Simulation summary

Crystal	System	Theory	Remark	Result
bare Cu(111) surface	reaction Ru(EtCp)(dmpd) → C14H19Ru* + H* (by C-H scission; Ru(EtCp)(dmpd) = (2,4-dimethylpentadienyl)(ethylcyclopentadienyl)ruthenium) at a full inhibitor layer of 3-hexyne (bound by hexyne → C6H9* + ½ H2; 2.7 per nm²), A = 1.48 nm² per cell	r²SCAN+rVV10	an unconfirmed saddle; the inhibitors move aside, over an unknown barrier	reacting C-H distance at the transition state 2.05 Å; reacting H-Cu distance at the transition state 1.74 Å; reacting C-Cu distance at the transition state 3.36 Å
OH-terminated amorphous HfO2 (6.7 OH nm⁻²)	reaction Hf(NMe2)4 → HfC8H24N4(H)* (in which the surface's O-H bond parts, with what it took from the surface in brackets; Hf(NMe2)4 = tetrakis(dimethylamido)hafnium) at a full inhibitor layer of (dimethylamino)dimethyl(3,3,3-trifluoropropyl)silane (bound by SiMe2(C2H4CF3)(NMe2) + H* → SiC5H10F3* + C2H7N; 1.7 per nm²), 10 Pa gas pressure, 1.19 nm² cell	transition-state theory on ωB97M-V//r²SCAN+rVV10	not checked against measurements; a product has no bond to the surface, and might desorb; one patch of a glass that a learned potential made; the product can fall back, so it assumes a further step that takes 1 s; with estimated vibrations	log10 of the net rate per site in s⁻¹, ignoring competing reactions (150 °C) -18.8; log10 of the net rate per site in s⁻¹, ignoring competing reactions (250 °C) -19.2; log10 of the net rate per site in s⁻¹, ignoring competing reactions (350 °C) -19.4
bare Ru(0001) surface	reaction RuO4 → RuO3* + O* at a full inhibitor layer of (dimethylamino)dimethyl(octyl)silane (bound by SiMe2(nOct)(NMe2) → SiC12H28N* + ½ H2; 1.9 per nm²), A = 1.57 nm² per cell	r²SCAN+rVV10	an unconfirmed saddle	reacting Ru-O distance at the transition state (shorter of two) 2.01 Å; reacting Ru-O distance at the transition state (longer of two) 2.36 Å
amorphous SiO2 bearing 4.1 fluorine atoms per square nanometer	reaction F* + MoOCl4 → MoOFCl4* (bound by one of its O in the place of that F), A = 1.45 nm² per cell	ωB97M-V//r²SCAN+rVV10	not checked against measurements; one patch of a glass that a learned potential made; the slab has a lower form	reaction energy (from the separated reactants to the adsorbed products) 0.52 eV
bare TiN(100) slab	reaction AlH3(NMe3) → AlH3* + NMe3* (AlH3(NMe3) = trihydrido(trimethylamine)aluminium) at a full inhibitor layer of butanethiol (bound by BuSH → C4H9S* + ½ H2; 5.6 per nm²), A = 1.78 nm² per cell	optB88-vdW//r²SCAN+rVV10	not checked against measurements; from a constrained structure, not a true saddle; the inhibitors move aside, over an unknown barrier; the reference layer relaxed to a lower form	transition-state energy (relative to the separated reactants) 4.39 eV; activation barrier (from the adsorbed state) 4.79 eV; shift of the transition-state energy by the inhibitor (inhibited less uninhibited surface, each at its best site) 5.80 eV
Si(100)-(2×1), with one NH2 and one H on each dimer, and every NH2 on the same side of the row	reaction Si-H* + MoOCl4 → Si-Cl* + MoHOCl3, 1.18 nm² cell, gas at 10 Pa	transition-state theory on HSE06-D3(BJ)//r²SCAN+rVV10	r2SCAN+rVV10 missed its lab check on sticking probabilities; an electron probably moves on adsorption; its electronic state is in doubt; with estimated vibrations	log10 of the rate constant of the reaction from the adsorbed state in s⁻¹ (250 °C) 3.9
bare W(110)	H2 adsorbed on a full inhibitor layer of trimethoxy(phenyl)silane (bound by SiPh(OMe)3 → SiC9H13O3* + ½ H2; 1.3 per nm²), 1.48 nm² cell	transition-state theory on r²SCAN+rVV10	this method missed its lab check on layers' densities and losses; some of the layer's molecules broke further as it was packed	Arrhenius activation energy of molecular desorption (250 °C) 0.01 eV; log10 of the prefactor of molecular desorption in s⁻¹ (250 °C) 13.0; log10 of the rate constant of molecular desorption in s⁻¹ (150 °C) 12.9; log10 of the rate constant of molecular desorption in s⁻¹ (250 °C) 12.9; log10 of the rate constant of molecular desorption in s⁻¹ (350 °C) 12.9; log10 of the rate constant of molecular desorption in s⁻¹ (450 °C) 12.9
Mo(110) with a (2×1) array of threefold-coordinated O adatoms at a coverage of 0.5 ML	reaction MoO2Cl2 → MoO2Cl* + Cl* at a full inhibitor layer of (dimethylamino)trimethylsilane (bound by SiMe3(NMe2) → SiC3H9* + C2H6N*; 1.1 per nm²), 10 Pa gas pressure, 1.82 nm² cell	transition-state theory on rev-vdW-DF2//r²SCAN+rVV10	not checked against measurements; from a constrained structure, not a true saddle; the inhibitors move aside, over an unknown barrier; the product can fall back, so it assumes a further step that takes 1 s; with estimated vibrations	log10 of the net rate per site in s⁻¹, ignoring competing reactions (250 °C) 0.2; log10 of the net rate per site in s⁻¹, ignoring competing reactions (400 °C) -0.1; log10 of the net rate per site in s⁻¹, ignoring competing reactions (550 °C) -1.6
OH-terminated amorphous Al2O3 (7.2 OH nm⁻²)	reaction O-H* + MoCl5 → O-MoCl4* + HCl at a full inhibitor layer of octylphosphonic acid (bound by OctPO3H2 → OctPO3H2*; 4.5 per nm²), less one molecule per cell,, 10 Pa gas pressure, 1.11 nm² cell	transition-state theory on rev-vdW-DF2//r²SCAN+rVV10	not checked against measurements; from a constrained structure, not a true saddle; one patch of a glass that a learned potential made; the reference layer relaxed to a lower form; the slab has a lower form; the true top may be higher; with estimated vibrations	log10 of the rate constant of the reaction from the adsorbed state in s⁻¹ (400 °C) -0.1